GdAuO3 (space group #57) | r2SCAN meta-GGA | density 9.70 g/cm³ | energy above competing phases -27 meV/atom | cohesive energy 5.23 eV/atom
Mg2Al2C2S (space group #166), wavelength: 300, thickness: 2000, diameter: 50, bias: 3, gap: HSE06, bands: semilocal | AMSET (on r2SCAN's bands) | mobility of electrons in the photodiode 265.9 cm²/(V s) | mobility of holes in the photodiode 40.4 cm²/(V s)
olivine-type Mg2SnSe4 | r2SCAN+rVV10 | density 4.59 g/cm³ | energy above competing phases 11 meV/atom | cohesive energy 3.58 eV/atom
ZrGe2O6 (space group P-31m) | r2SCAN meta-GGA | density 5.87 g/cm³ | energy above competing phases 35 meV/atom | cohesive energy 5.83 eV/atom